{"compound": "KLi2Sb", "space_group": "Fm-3m", "method": "r²SCAN+rVV10", "volume [Å³ per atom]": 23}
{"compound": "Mn2ZrF8·6H2O", "space_group": "C2/c", "method": "r²SCAN+U+rVV10", "volume [Å³ per atom]": 9}
{"compound": "HoFeB4", "space_group": "Pbam", "method": "r2SCAN meta-GGA", "volume [Å³ per atom]": 9}
{"compound": "Sn2Te3", "space_group": "R-3m", "method": "optB86b-vdW", "volume [Å³ per atom]": 32}